First-principles data

Within hybrid DFT (HSE06), CuHgInTe3 in Cm is found to have a magnetic moment per atom of 0.00 μ_B/atom.
Within rev-vdW-DF2, orthorhombic AgBi<sub>3</sub> in #44 is found to have a calculated density of 10.53 g cm⁻³, an energy relative to the most stable decomposition products of 122 meV atom⁻¹ and a DOS(E<sub>F</sub>) of 0.49 per eV per atom.